DFT results

A neutral C-on-S antisite in Sc8C3NS3 in R-3m (30-atom cell) was studied in DFT-HSE06 (remark: doubtful: the average over energy may be far from the value at the Fermi level itself, and can even change the other way), where its DOS near EF (about ±0.4 eV) equals 0.162 states/eV per atom.
Ti2Ni(110) in I4/mmm (film 12.6 angstroms in thickness) was studied in MACE-MPA-0 (machine-learned potential), where its specific surface energy equals 1.84 J m-2.
Within DFT-r2SCAN, ordered Hg0.25Zn0.75Se0.125S0.125Te0.75 in Cm is found to have an atomic volume of 28.3 Å3/atom.
Within r2SCAN+rVV10, the (110) surface of MgSc3In2 in P4/mmm (10.0 Å film) is found to have a specific surface energy of 1.28 J m-2.